{"compound": "Ge2Pt6S", "space_group": "#189", "method": "HSE06 hybrid DFT", "density of states within about 0.2 eV of the Fermi level [states/eV per atom]": 0.236}
{"compound": "In3Pd3Pt3Sc2Zr", "space_group": "#44", "method": "LAK", "density of states within about 0.4 eV of the Fermi level [states/eV per atom]": 0.479}
{"compound": "AuHfIn", "space_group": "#216", "method": "TM", "volume [Å³ per atom]": 21.7}
{"compound": "Mg2STe", "space_group": "I-42d", "system": "at 2 GPa", "method": "r2SCAN0", "volume [Å³ per atom]": 26.3}
{"compound": "Cs2CuF6K", "space_group": "#225", "method": "DFT-LDA", "magnetic moment [μB per atom]": 0.20}
{"compound": "AlSeSi", "space_group": "#166", "method": "rVV10", "remark": "doubtful", "lattice thermal conductivity along the c axis at 300 K [W/(m K)]": 2.563}
{"compound": "C3Nb4V2", "space_group": "#157", "method": "r2SCAN meta-GGA", "resistivity from phonons at 300 K (in the basal plane) [μΩ cm]": 32.68, "resistivity from phonons at 300 K (along c) [μΩ cm]": 26.44, "electron-phonon coupling constant λ": 0.209, "electrons' mean free path at 300 K [nm]": 9.537}
{"compound": "Bi3O2S4Y", "space_group": "#8", "method": "r2SCAN meta-GGA", "formation energy [eV per atom]": -1.24}
{"compound": "NbNiPt", "space_group": "C2/c", "system": "+3% biaxial strain in the (001) plane", "method": "DFT (PBEsol)", "volume [Å³ per atom]": 14.7}
{"compound": "BeSe4Zn3", "space_group": "#121", "method": "r2SCAN meta-GGA", "volume [Å³ per atom]": 21.2}
{"compound": "ILaLiN", "space_group": "#160", "method": "DFT (PBEsol)", "density [g/cm³]": 5.165, "mean distance to the nearest neighbour [Å]": 2.227, "lattice constant a [Å]": 3.935, "lattice constant c [Å]": 20.62, "mean distance from the I site to its 3 nearest neighbours [Å]": 2.741}
{"compound": "Zn4SeTe3", "space_group": "Pmm2", "method": "HSE06 hybrid DFT", "remark": "doubtful", "hole mass (harmonic mean over directions) [m_e]": 0.268}
{"compound": "Ca2S3Sr", "space_group": "#164", "method": "GAM", "hole mass (harmonic mean over directions) [m_e]": 0.579, "shear modulus (Hill average) [GPa]": 36.06, "Young's modulus (Hill average) [GPa]": 87.98, "elastic constant C11 [GPa]": 98.17, "elastic constant C12 [GPa]": 27.91}
{"compound": "Al2Se5", "space_group": "#87", "method": "DFT (PBEsol)", "remark": "doubtful", "hole mass (harmonic mean over directions) [m_e]": 0.693}
{"compound": "AgInSc", "space_group": "#38", "method": "PET-OMat-S (machine-learned potential)", "bulk modulus [GPa]": 72}
{"compound": "Al3NPAs", "space_group": "Imm2", "system": "-3% biaxial strain in the (001) plane, other dimensions held", "method": "r2SCAN meta-GGA", "mean distance to the nearest neighbour [Å]": 2.137, "shortest distance from N to its first shell of neighbours [Å]": 1.976, "longest distance from N to its first shell of neighbours [Å]": 1.980}
{"compound": "TiNbZr4Zn6", "space_group": "I4/mmm", "method": "r2SCAN+rVV10", "formation energy [eV per atom]": -0.24}
{"compound": "SbYZn5", "space_group": "#123", "method": "SevenNet-0 (machine-learned potential)", "formation energy [eV per atom]": -0.10}
{"compound": "perovskite KZnF3", "space_group": "Pm-3m", "system": "+1.5% biaxial strain in the (001) plane", "method": "evGW0@PBEsol", "calculated band gap [eV]": 8.30}
{"compound": "As2Ga4PSb", "space_group": "#82", "system": "uniaxially strained by -1% along [110]", "method": "SevenNet-0 (machine-learned potential)", "lowest optical phonon at the zone centre (negative if imaginary) [cm⁻¹]": 74.46}
{"compound": "FH2K3", "space_group": "#71", "system": "at 1.5 gigapascals", "method": "r2SCAN meta-GGA", "volume [Å³ per atom]": 19.6}
{"compound": "Nb2Mo4IrGa", "space_group": "Pm", "method": "r2SCAN meta-GGA", "remark": "doubtful", "phonon-limited resistivity at 300 K [μΩ cm]": 168.7}
{"compound": "IrAgZn4Si2", "space_group": "P-6m2", "method": "HSE06 hybrid DFT", "density of states within about 0.2 eV of the Fermi level [states/eV per atom]": 0.193}
{"compound": "ScRhTe", "space_group": "F-43m", "system": "+2.25% biaxial strain in the (001) plane, other dimensions held", "method": "PET-MAD-S 1.6+D3(BJ) (machine-learned potential)", "lowest optical phonon at the zone centre (negative if imaginary) [cm⁻¹]": 161.3}